r2SCAN molecular dynamics run on freestanding 1L h-BN, one impact of a neutral 5 eV O atom, incident along the normal, aimed at a point 0.1 Å from the highest B atom, on a line that passes 0.10 Å from B at the top and 1.38 Å from N at the top, slab at 0 K (remark: not checked against measurements; the total energy wasn't well conserved; one trajectory, not a mean) finished: outgoing kinetic energy of the scattered oxygen projectile = 0.68 eV, percentage of initial kinetic energy retained by the reflected oxygen = 13.6 %
r2SCAN molecular dynamics run on bare Cu(111), one impact of a neutral 25 eV O atom, incident along the normal, on a line that passes 0.71 Å from Cu at the top and 1.90 Å from Cu at the top, slab at 0 K (remark: not checked against measurements; the total energy wasn't well conserved; one trajectory, not a mean) finished: outgoing kinetic energy of the scattered oxygen projectile = 9.70 eV, percentage of initial kinetic energy retained by the reflected oxygen = 38.8 %